DFT results

CoAt2 [I-42d]
functional: r²SCAN+rVV10
shortest Co–At distance: 2.67 Å

C$_{31}$H$_{32}$BrN$_3$O$_3$ [P1]
functional: r²SCAN+rVV10
bulk elastic modulus: 12 GPa

CaNi$_4$SbAs$_2$ [P4/mmm]
functional: r2SCAN meta-GGA
principal EFG component V$_{zz}$ at the Ca site: -0.98 ×10²¹ V/m²
Ca quadrupolar asymmetry parameter η$_Q$: 0.00
magnitude of the Ca quadrupole coupling constant: 0.964 MHz
maximum calcium nuclear quadrupole resonance (NQR) frequency: 0.207 MHz
principal EFG component V$_{zz}$ at the Ni site: -2.68 ×10²¹ V/m²
Ni quadrupolar asymmetry parameter η$_Q$: 0.24

Rh$_2$MnSi [Fm$\bar{3}$m]
functional: r2SCAN meta-GGA
magnetic moment on the rhodium atom: 0.56 μ_B
magnetic moment on the manganese atom: 3.82 μ_B